With r²SCAN+rVV10, we obtain for the ligand transfer F* + MoO2Cl2 → Cl* + MoO2FCl, which hands Cl to a top La atom (originally bonded to 9 F) on LaF3(0001) (1.33 nm² cell) (remark: not checked against measurements) an energy of the most stable bound state found, relative to the separated reactants of -1.57 eV.

Calculations on the ligand transfer F* + BCl3 → Cl* + BFCl2, which hands Cl to a top Al atom (originally bonded to 5 F) on fivefold-coordinated site on the α-AlF3 (01-12) surface (1.92 nm² surface cell) with HSE06-D3(BJ)//r²SCAN+rVV10 (remark: not checked against measurements) yield an energy of the most stable bound state found, relative to the separated reactants of -1.35 eV.